Simulation summary

GFN1-xTB (tight binding) predicts that Al5PAs4 [I-4m2, #119] has a C44 of 40.04 GPa, a polycrystalline Poisson's ratio ν (Hill average) of 0.309, a Vickers hardness HV from an empirical formula of 4.481 GPa, an aggregate compressional wave velocity VP of 5.473 km/s, a transverse sound velocity vt of the polycrystalline aggregate of 2.879 km/s and a θD from the mean sound velocity of 344.2 K.
PBEsol predicts that SrCa2SnO [P4/mmm] has a C44 of 43.67 GPa, a polycrystalline Poisson's ratio ν (Hill average) of 0.184, an aggregate compressional wave velocity VP of 5.166 km/s, a transverse sound velocity vt of the polycrystalline aggregate of 3.215 km/s and a θD from the mean sound velocity of 368.9 K.
Stillinger-Weber (force field) gives Cd3Zn3S5Se [P3m1, #156] a C44 of 33.22 GPa, a polycrystalline Poisson's ratio ν (Hill average) of 0.283, an aggregate compressional wave velocity VP of 5.171 km/s, a transverse sound velocity vt of the polycrystalline aggregate of 2.843 km/s and a θD from the mean sound velocity of 333.3 K.
LDA gives Ra2ZnWO6 [Fm-3m, #225] a C44 of 91.64 GPa, a polycrystalline Poisson's ratio ν (Hill average) of 0.335, an aggregate compressional wave velocity VP of 4.745 km/s, a transverse sound velocity vt of the polycrystalline aggregate of 2.363 km/s and a θD from the mean sound velocity of 332.9 K.
MACE-MPA-0 (machine-learned potential) predicts that ScZrZn6 [P-6m2, #187] has a C44 of 42.73 GPa and a polycrystalline Poisson's ratio ν (Hill average) of 0.330.
PET-OMAD-S (machine-learned potential) gives stannite Cu2HgGeTe4 a C44 of 24.84 GPa, a polycrystalline Poisson's ratio ν (Hill average) of 0.342, an aggregate compressional wave velocity VP of 3.357 km/s, a transverse sound velocity vt of the polycrystalline aggregate of 1.644 km/s and a θD from the mean sound velocity of 180.7 K.
PET-OMat-S (machine-learned potential) predicts that Al5P4As [I-4, #82] has a C44 of 58.43 GPa, a polycrystalline Poisson's ratio ν (Hill average) of 0.260, a Vickers hardness HV from an empirical formula of 6.874 GPa, an aggregate compressional wave velocity VP of 7.358 km/s, a transverse sound velocity vt of the polycrystalline aggregate of 4.190 km/s and a θD from the mean sound velocity of 499.6 K.
SevenNet-0 (machine-learned potential) predicts that BaPdAsO6 [P312] has a C44 of 31.28 GPa, a polycrystalline Poisson's ratio ν (Hill average) of 0.340, an aggregate compressional wave velocity VP of 5.085 km/s, a transverse sound velocity vt of the polycrystalline aggregate of 2.502 km/s and a θD from the mean sound velocity of 338.4 K.
MACE-MPA-0 (machine-learned potential) gives MoPd6Zn [P4/mmm, #123] a C44 of 98.20 GPa, a polycrystalline Poisson's ratio ν (Hill average) of 0.309, an aggregate compressional wave velocity VP of 5.044 km/s, a transverse sound velocity vt of the polycrystalline aggregate of 2.653 km/s and a θD from the mean sound velocity of 356.9 K.
PET-MAD-S 1.6 (machine-learned potential) predicts that CsLaTe2 [R-3m, #166] has a C44 of 17.48 GPa, a polycrystalline Poisson's ratio ν (Hill average) of 0.243, an aggregate compressional wave velocity VP of 2.924 km/s, a transverse sound velocity vt of the polycrystalline aggregate of 1.703 km/s and a θD from the mean sound velocity of 160.0 K.
MACE-MPA-0 (machine-learned potential) predicts that BaGa2As2 [R-3m, #166] has a C44 of 32.82 GPa, a polycrystalline Poisson's ratio ν (Hill average) of 0.243, an aggregate compressional wave velocity VP of 3.837 km/s, a transverse sound velocity vt of the polycrystalline aggregate of 2.235 km/s and a θD from the mean sound velocity of 247.1 K.
SevenNet-0 (machine-learned potential) predicts that Sn3Ge2Si [I-4m2] has a C44 of 16.01 GPa, a polycrystalline Poisson's ratio ν (Hill average) of 0.358, a Vickers hardness HV from an empirical formula of 2.370 GPa, an aggregate compressional wave velocity VP of 3.755 km/s, a transverse sound velocity vt of the polycrystalline aggregate of 1.766 km/s and a θD from the mean sound velocity of 192.4 K.